First-principles data

Within LDA on r²SCAN+rVV10 geometries, a freestanding anatase (I41/amd) TiO2 (101) slab with 6 cation layers (2×1 cell, bare, doped with 1 Zn for Ti and 1 O vacancy per 39 Å² cell, dopants in the middle layers) (remark: not checked against measurements) is found to have a solution energy (taking up wurtzite ZnO and giving off rutile TiO2) of 1.896 eV per Zn and an absolute value of the change in the vacuum potential jump on dopant incorporation of 0.06 eV. Within rev-vdW-DF2//r²SCAN+rVV10, the reaction H(surface) + 1/2 Br2(g) → Br(surface) + 1/2 H2(g) on diamond(100)-(2×1), with one H on each dimer atom, after replacing 1.0 H per nm² by Br (1.01 nm² cell) (remark: r2SCAN+rVV10 missed its lab check on metals) is found to have a mean reaction energy between zero coverage and this coverage of 0.04 eV. The reaction O-H* + O-POCl2* → (O)2POCl* + HCl (later ligand exchange; following O-H* + POCl3 → O-POCl2* + HCl; the grafted P is bonded to one O of the surface) on OH-terminated amorphous SiO2 (4.1 OH/nm²) (1.45 nm² cell) was studied in r²SCAN+rVV10 (remark: one patch of a glass that a learned potential made), where its d(P-O) of the new bond, product equals 1.59 Å and its d(H-O) of the new bond, product equals 0.96 Å. Within r²SCAN-D4/SMD//B3LYP-D4, aqueous-phase In–O bond scission in the In2O3 cluster model In(OH)2(H2O)-OIn(OH)2(H2O) by HO2⁻ without O–O cleavage in the anion (3 further explicit waters, etchant at 1 mol/L, a path on which the metal first binds the new group) (remark: this method missed its lab check; the change with temperature is unreliable; the metal has fewer neighbors than in many solids, so may react far more easily than its film; the metal may hold too few waters; ωB97M-V's barriers on metals are below measured ones; forms with a further bridge, which can be much lower, were left out) is found to have a log10 of the Eyring rate constant per bond (s⁻¹) at 80 °C and 1 M etchant of 7.8. Within B3LYP-D4/C-PCM, the first intermediate in the aqueous cleavage of the Si-Si bond of Si(OH)3-Si(GeH3)3 (a cluster model of SiGe) by HF (3 further explicit waters, etchant at 1 mol/L, associative path; at this point: adduct) is found to have a distance between the central Si and the leaving Si of 2.356 Å, a length of the new Si-F bond of 1.766 Å and a ∠(new bond, bond to LG) of 88 deg. the reaction CH3CH2OH* → CH3CH2O* + H* on Ru(0001) precovered with 5.9 Cl per nm² (1.02 nm² cell) was studied in harmonic transition-state theory on RPBE//rev-vdW-DF2, where its log10 of the forward rate constant in s⁻¹ at 200 °C equals 3.4, its log10 of the forward rate constant in s⁻¹ at 300 °C equals 5.0, its log10 of the forward rate constant in s⁻¹ at 400 °C equals 6.2 and its common logarithm of the rate constant of the back reaction in s⁻¹ per site, at 300 °C and unit coverages equals 8.4. Ti substituting for B in c-BN (net spin 1 μB at charge 0 and 2 μB at charge -1) was studied in r²SCAN + one-dimensional multiphonon theory with HSE06 coupling (remark: such values missed their lab check badly, and real capture can be far faster), where its electron-capture cross section of the 0 charge state at room temperature, direct multiphonon process equals 7.5e-18 cm². Within LDA on rescaled PBEsol geometries, the type-B ledge (close-packed, with a triangular microfacet as its riser) on the (111)-oriented surface of Pt in Fm-3m (unreconstructed, one layer high, from the vicinal (221) surface with terraces 8.0 Å wide) (remark: the same calculation in r2SCAN+rVV10 missed its lab check) is found to have a ledge formation energy per edge repeat unit of 381 meV and a formation energy per unit length of step edge of 138.2 meV/Å. An O atom (bonded to 3 In and 1 Ga; 3.41 Å from the defect) at interstitial H (charge +1; as a hydroxyl; nearest metals In at 2.6 Å, In at 2.6 Å, In at 3.0 Å, In at 3.4 Å and In at 3.4 Å) in amorphous indium-gallium oxide (1:1 In:Ga) was studied in r²SCAN (remark: not checked against measurements; a learned potential made the glass; without the cell's charged background, about 0.2 eV higher per unit of positive charge; with the core hole its sign may differ), where its ΔEB(O 1s, initial state) with respect to the pristine-film O average equals 0.09 eV and its initial-state O 1s core-level binding energy shift relative to the same atom in the defect-free structure equals 0.02 eV. Within r²SCAN+rVV10, a normal Si-O bond at the orthorhombic Hf0.5Zr0.5O2(100)/amorphous SiO2 interface (0.1 Å into the amorphous SiO2 from interface 2, total charge 0, reaction: among the atoms of Si-O + H2, a step that breaks Si-O and H-H and forms Zr-O, Si-H and O-H) (remark: one path at one site in one model; not checked against measurements) is found to have an energy of the initial state with respect to the neutral site plus free H2 of -0.14 eV and a formation energy of the final state from the neutral site and gas-phase H2 of 1.73 eV. Within r²SCAN+rVV10 + SOC, Lu on W's site in free-standing monolayer 2H-WSe2 (remark: such values missed their lab check) is found to have an E(0/+1) - E_VBM of -0.29 eV, an E_CBM - E(0/+1) of 1.71 eV, a (+1/0) transition level referenced to vacuum of -5.38 eV, an E(-1/0) - E_VBM of 0.54 eV, an E_CBM - E(-1/0) of 0.87 eV and a (0/-1) transition level referenced to vacuum of -4.54 eV. Within binary-encounter-Bethe (BEB) theory on G0W0 levels//ωB97X-D3(BJ), gaseous TaOI (name: iodooxotantalum) (remark: not checked against measurements; a ground state's spin is unsure) is found to have a peak total electron-impact ionisation cross-section of 12.4 Å² and an E(σ_max) for electron-impact ionization of 62 eV. Within HSE06, Pt substituting for Si in 3C-SiC in F-43m (3C polytype, charge 0, spin 1, about Cs symmetry, nucleus: C with 4 Si at 1.88 to 1.89 Å, 4.78 Å from the atom with the most spin, mean of 4 alike) (remark: the ground state is unsure) is found to have a smallest-magnitude principal component of the carbon-13 HFC tensor of 8.53 MHz, an A(¹³C) principal value (second largest in magnitude) of 8.58 MHz, a largest-magnitude principal component of the carbon-13 HFC tensor of 13.0 MHz and a core-polarization correction to the ¹³C Fermi-contact hyperfine coupling of -1.35 MHz. OH⁻-induced rupture of the Ge–Ge bond in the model germanium cluster Ge(OH)3-GeH3 in water with N(CH3)4⁺ present (3 further explicit waters, etchant at 1 mol/L, its parts already together, associative path) was studied in r²SCAN-D4/SMD//B3LYP-D4 (remark: this method missed its lab check), where its ΔG of the reactant complex vs. separated reactants (25 °C) equals 0.3 kJ mol⁻¹, its relative Gibbs energy of TS1 (Ge-O formation, 25 °C, separated reactants taken as zero) equals 27.2 kJ mol⁻¹, its Gibbs free energy at 25 °C of adduct intermediate Int1 referenced to the infinitely separated reactants equals 8.6 kJ mol⁻¹, its Gibbs free energy of TS2 (Ge–Ge bond cleavage) relative to the separated reactants at 25 °C equals 52.6 kJ mol⁻¹, its ΔG of the second intermediate vs. separated reactants (bond broken, new group bound to the center, 25 °C) equals 47.5 kJ mol⁻¹ and its free energy of the third activated complex (H transfer) relative to the sum of the individual reactant free energies at 25 °C equals 55.4 kJ mol⁻¹. Within PBE0-D3(BJ)/SMD//B3LYP-D4, Si-N bond breaking in silicon nitride (modeled by the cluster Si(NHSiH3)(NH2)2-NH2) by an aqueous F⁻/NH4⁺ etchant (3 further explicit waters, etchant at 1 mol/L, its parts already together, an alternative to the lowest path found, associative path) (remark: this method missed its lab check; ωB97M-V's Si-N barriers are far below those from measured etch rates) is found to have an overall free-energy barrier ΔG‡ (25 °C, largest climb from the reactants or any earlier minimum) of 44.4 kJ mol⁻¹. Y substituting for Os in Al1 Os1 in Pm-3m (rich limits set by the pure elements or spontaneous vacancies, ignoring other compounds) was studied in PBEsol on r²SCAN geometries (remark: not checked against measurements), where its solution energy of Y under Os-rich conditions, relative to bulk Y equals 1.30 eV and its solution energy of Y under Al-rich conditions, relative to bulk Y equals 0.59 eV. Within r²SCAN on HSE06 geometries, Ta substituting for Ga in α-GaN (charge +1, spin 1/2, about Cs symmetry, nucleus: Ga with 4 N at 1.94 to 1.98 Å, 3.28 Å from the atom with the most spin, mean of 2 alike) is found to have an e²qQ/h for ⁶⁹Ga of 11.7 MHz and a N↑ − N↓ in the atom's Voronoi cell of 0.008 electrons. Within RPBE ΔSCF on r²SCAN+rVV10 geometries, a C atom (in CH3Al; bonded to 3 H and Al) of reacted AlHMe2 (split into CH3Al (on Co), H (on Co) and CH3 (on Co)) on Co(0001) (clean surface) (coverage 1.19 per nm²) (remark: not checked against measurements; other products may be lower; the hole is probably overscreened in this small cell) is found to have a core-level C 1s binding-energy shift (relative to C bonded to 3 H and Al in gaseous AlHMe2, after adding the adsorbate-free surface's work function) of -1.12 eV. An added O atom (bonded to 3 Al at 1.76 to 1.86 Å; 3.4 Å into the amorphous Al2O3 from the interface) at interstitial O (charge -2; 3.4 Å into the amorphous Al2O3 from the interface) in a stack of o-Hf0.5Zr0.5O2(100)/a-Al2O3 heterostructure was studied in r²SCAN ΔSCF on HSE06 geometries (remark: atoms' shifts narrowly missed their lab check; one small model of the interface; the alloy is an ordered stand-in; includes a wider rearrangement of the stack; a lower structure may be missing; includes this model's interface dipole), where its O 1s XPS shift relative to the mean line of pristine orthorhombic Hf0.5Zr0.5O2 equals -0.32 eV. Within harmonic transition-state theory on r²SCAN+rVV10//rev-vdW-DF2, decomposition of SiHCl3* to SiCl3* + H* on Ru/Si-terminated RuSi(110) in the CsCl structure type, preloaded with 14.4 Si/nm² (0.97 nm² cell) (remark: the same calculation in rev-vdW-DF2 missed its lab check on clean surfaces' barriers; the surface itself rearranges) is found to have a common logarithm of the rate constant of the back reaction in s⁻¹ per site, at 300 °C and unit coverages of 1.0. intergranular diffusion of Ti along the Σ5 (310)[001] symmetrical tilt boundary in fcc Ir was studied in RPBE (remark: the same calculation in r2SCAN missed its lab check), where its energy of the segregated solute minus that at its most stable site in bulk Ir equals -0.21 eV. the bimolecular gas-phase abstraction step GeH3 + HfF4 → GeH3F + HfF3 was studied in ωB97M-V//ωB97X-D3(BJ) (remark: this method missed its lab check on transition metals' reaction enthalpies; strong spin-orbit coupling is left out), where its 298 K reaction enthalpy equals 131.9 kJ mol⁻¹, its Gibbs free energy of reaction at 100 °C and 1 bar equals 127.0 kJ mol⁻¹, its Gibbs free energy of reaction at 200 °C and 1 bar equals 126.3 kJ mol⁻¹, its Gibbs free energy of reaction at 300 °C and 1 bar equals 125.7 kJ mol⁻¹ and its Gibbs free energy of reaction at 400 °C and 1 bar equals 125.3 kJ mol⁻¹. HCOOH* dissociating to HCO* + OH* on Rh(111) carrying 1.9 preadsorbed (Cp) per square nanometre (1.57 nm² cell) was studied in rev-vdW-DF2 (remark: this method missed its lab check on clean surfaces' barriers; an adsorbed state may be short-lived), where its activation energy (Ea) relative to the adsorbed reactant state equals 0.31 eV. Within r²SCAN, an O atom (bonded to 3 Ga; 2.50 Å from the defect) (the higher in coupling of 2 such) at an O vacancy holding two H (charge +2; as one H on metal and a hydroxyl; the missing O was bonded to 3 Ga; nearest metals Ga at 1.8 Å, Ga at 2.0 Å, Ga at 2.2 Å, Ga at 3.1 Å and Zn at 3.6 Å) in amorphous gallium-zinc oxide (5:1 Ga:Zn) (remark: such values missed their lab check; a learned potential made the glass) is found to have a ¹⁷O C_Q of 4.31 MHz and an electric field gradient asymmetry parameter of 0.21. Within r²SCAN, an O atom (bonded to 2 Ga and 1 Zn at 1.84 to 2.01 Å) in amorphous In-Ga-Zn oxide (In:Ga:Zn = 2:3:1) (defect-free, quenched sample 3) (remark: such values missed their lab check; a learned potential made the glass) is found to have a ¹⁷O C_Q of 4.70 MHz and an electric field gradient asymmetry parameter of 0.54. CoSi (amorphous) (melt-quenched, begun with parallel moments, atoms at rest) was studied in PBEsol + Kubo-Greenwood (remark: this method missed its lab check on glasses; the true value may be far higher, owing to localization; a learned potential made the glass), where its ρ0 of the parallel-spin channel alone, relative to the starting moments equals 560 uOhm cm and its residual resistivity of one spin channel alone, spin antiparallel to the starting moments equals 570 uOhm cm. Within LAK on r²SCAN geometries, an O atom (bonded to 2 Ga and 1 Zn; 2.82 Å from the defect) at an O vacancy holding one H (charge -1; as H on metal; the missing O was bonded to 1 In, 1 Ga and 2 Zn; nearest metals Ga at 1.9 Å, Zn at 2.1 Å, In at 2.4 Å, Zn at 2.6 Å and In at 3.3 Å) in amorphous In-Ga-Zn oxide (In:Ga:Zn = 1:1:4) (remark: such values missed their lab check; a learned potential made the glass; it may ionize in a larger cell; metals trap two of the electrons, and in HSE06 such forms are almost never as stable as charge +1) is found to have a ¹⁷O C_Q of 3.77 MHz. An O atom (bonded to 2 In and 1 Ga; 3.49 Å from the defect) at an O vacancy (charge 0; the missing O was bonded to 4 In; nearest metals In at 1.8 Å, In at 2.1 Å, In at 2.3 Å, In at 2.7 Å and Ga at 3.7 Å) in amorphous In-Ga oxide (In:Ga = 2:1) was studied in r²SCAN (remark: not checked against measurements; a learned potential made the glass; with the core hole its sign may differ), where its ΔEB(O 1s, initial state) with respect to the pristine-film O average equals 0.09 eV and its initial-state O 1s core-level binding energy shift relative to the same atom in the defect-free structure equals 0.17 eV. An O atom (neighbours Zn at 1.84 Å (which has 4 O), Ga at 1.87 Å (4 O), In at 2.16 Å (6 O); 2.16 Å from the defect) at an O vacancy (charge +2; the missing O was bonded to 1 In, 1 Ga and 1 Zn; nearest metals In at 2.1 Å, Ga at 2.1 Å, Zn at 2.4 Å, In at 3.2 Å and Ga at 3.3 Å) in amorphous indium gallium zinc oxide with an atomic ratio of In:Ga:Zn = 3:1:1 was studied in r²SCAN with half a core hole (remark: such values missed their lab check; a learned potential made the glass), where its O K-edge onset energy relative to that of the same atom in the defect-free cell equals -0.05 eV and its O K-edge XANES centroid shift (same atom, with defect minus without) equals -0.06 eV. Tc substituting for In in c-In2O3 (charge +1, spin 3/2, on the In site with 6 O at a mean 2.18 Å, about S6 symmetry, nucleus: O with 4 In at 2.12 to 2.23 Å, 4.08 Å from the atom with the most spin, mean of 6 alike) was studied in HSE06, where its smallest-magnitude principal value of the ¹⁷O hyperfine tensor equals -1.24 MHz, its principal component of A(¹⁷O) with the second-largest magnitude equals -1.82 MHz, its principal component of A(¹⁷O) with the largest absolute value equals -2.48 MHz and its core contribution to the ¹⁷O Fermi contact term equals 0.39 MHz. An O atom (bonded to 4 In; 3.46 Å from the defect) (the higher in coupling of 2 such) at an O vacancy (charge 0; the missing O was bonded to 2 In and 1 Zn; nearest metals In at 1.5 Å, In at 1.9 Å, Zn at 2.1 Å, Zn at 3.6 Å and In at 3.6 Å) in amorphous indium-zinc oxide (2:1 In:Zn) was studied in HSE06 on r²SCAN geometries (remark: such values missed their lab check; a learned potential made the glass; includes a lasting rearrangement of the glass), where its ¹⁷O C_Q equals -1.14 MHz. Within HSE06, N substituting for O paired with N substituting for O in rutile GeO2 (charge -1, spin 1/2, about C1 symmetry, nucleus: O with 3 Ge at 1.87 to 1.93 Å, 2.68 Å from the atom with the most spin) is found to have a smallest-magnitude principal value of the ¹⁷O hyperfine tensor of -3.78 MHz, a principal component of A(¹⁷O) with the second-largest magnitude of -4.03 MHz, a principal component of A(¹⁷O) with the largest absolute value of -14.2 MHz and a core contribution to the ¹⁷O Fermi contact term of 2.40 MHz.